Formula, Theory, Remark, Theoretical bandgap [eV], Highest occupied level minus bulk valence band maximum [eV], Lowest unoccupied state relative to the bulk CB minimum [eV]
the Σ3 (55-7)/(-1-13)[1-10] asymmetric tilt grain boundary in diamond-cubic Si, hybrid DFT (HSE06), "from thin grains and few k-points, so it can be tenths of an eV off; a lower structure may exist; the boundary was relaxed in a higher electronic state", 0.91, -0.08, -0.30